DFT results

With r2SCAN, we obtain for VWO5 [Pmn21] (-2.4% biaxial strain in the (001) plane) a magnetic moment per atom of 0.1 μB/atom.
With LDA+U, we obtain for MnOF [Pnma, no. 62] (-1.5% biaxial strain in the (100) plane) a magnetic moment per atom of 1.3 μB/atom.
Calculations on MoMn3O8 [P2/m, no. 10] (+1% biaxial strain in the (001) plane) with PBE yield a magnetic moment per atom of 0.3 μB/atom.
With LDA, we obtain for Ce3Sn [Pm-3m, no. 221] a magnetic moment per atom of 0.3 μB/atom.